Nb2SrBa3O9 in P-3m1, substitutional Cu on the Nb site, 1 in 4
functional: PBE0
computed largest gap near E_F: 3.044 eV
computed energy separation between the highest filled and lowest empty states: 2.234 eV